First-principles data

| Crystal | Space group | System | Theory | Shortest boron-niobium distance [Å] | Distance from B to the nearest ideal Nb lattice site [Å] | Boron hopping distance [Å] |
|---|---|---|---|---|---|---|
| Nb | Im-3m, no. 229 | B interstitial migration, at the highest-energy saddle point for 3D diffusion, B coordinated by 4 Nb | DFT (r2SCAN) | 2.16 | 1.86 | 1.66 |